{"formula": "a Si dangling bond (backed by two Si and one Ge) with added NH2 near the interface of SiO2 on Si0.5Ge0.5(001) strained to Si", "case": "0.8 Å into the Si0.5Ge0.5 from interface 2", "xc": "DFT-r2SCAN", "remark": "one site in one model; its depth differs with its charge; this method missed its lab check", "N–H bond length in charge state 0 [Å]": 1.010, "nitrogen–hydrogen harmonic stretching wavenumber, charge state 0 [cm^-1]": 3576, "anharmonic N–H stretch-mode frequency at charge state 0 [cm^-1]": 3433, "harmonic ω(N-D) at charge state 0 [cm^-1]": 2613, "anharmonic N-D stretching frequency, charge state 0 [cm^-1]": 2536}